ordered Ga0.75Al0.125In0.125As0.875Sb0.125 (space group Cm), -1% [001] uniaxial strain by HSE06 hybrid DFT -> computed band gap Eg 1.11 eV
Co2Pd8Ga (space group C2/m) by PBEsol+DMFT -> computed band gap Eg 0.00 eV
BaAu4Se3 (space group Cmcm) by HSE06 hybrid DFT -> computed band gap Eg 0.00 eV
orthorhombic perovskite potassium niobate by DFT-LDA -> computed band gap Eg 2.06 eV
Mn5FeAu2N2 (space group I4/mmm) by v2-sregTM -> computed band gap Eg 0.00 eV
Ba2SbTaO6 (space group R-3), at 6 GPa by HSE06@PBE -> computed band gap Eg 2.61 eV
ordered Si0.5Ge0.5 (space group P-6m2), ε_biax = +0.75% in the (10-10) plane by r2SCAN meta-GGA -> computed band gap Eg 0.56 eV; vs experiment: Si0.5Ge0.5 (alloy, amorphous): optical gap 1.45 eV (film, hydrogenated a-Si,Ge:H, about 50 at.% Ge, glow discharge, Tauc plot)
Sn3Ti3C4Ge2 (space group P3m1), at 1 GPa by mBEEF -> computed band gap Eg 0.00 eV
YFeB (space group P4/nmm), ε_biax = +2% in the (001) plane by DFT-LDA -> computed band gap Eg 0.00 eV
CdGaAsSe (space group R3m) by evGW@r²SCAN -> computed band gap Eg 1.27 eV
PbMg2O3 (space group Immm) by HSE06 hybrid DFT -> computed band gap Eg 2.71 eV
Ir2Rh4Al3Cd3 (space group Pmmm) by HSE03+SOC -> computed band gap Eg 0.00 eV